First-principles data

[HSE] PuRb2S6Tm2 (space group C2/m) (remark: 4f levels left out): calculated band gap = 2.14 eV
[HSE] AgBaCeS3 (space group Cmcm): calculated band gap = 2.67 eV
[HSE] Ga2MgTe4 (space group I-4): calculated band gap = 2.18 eV
[r²SCAN] MnPRh (space group Pnma): calculated band gap = 0.00 eV